Calculated properties

Ta2ZnBr2Cl4 (C2/m, monoclinic)
functional: HSE06+D3(BJ)
remark: doubtful: it includes the strain energy of another functional's geometry
E_mix (ref. Ta2ZnBr6 and Ta2ZnCl6, both C2/m): 12.49 meV/atom